Calculated properties

crystal  space group  theory  remark  mixing enthalpy with respect to R-3m LaCuO2 and R-3m InCuO2 [meV per atom]
Cu4In3LaO8  R-3m  DFT-r2SCAN  doubtful: the cell and its end members may not have kept one structure  51.56
Cu2InLaO4  P2/m  DFT-PBEsol  doubtful: the cell and its end members may not have kept one structure  65.97
Cu4InLa3O8  R-3m  vdW-DF  doubtful: it includes the strain energy of another functional's geometry  46.81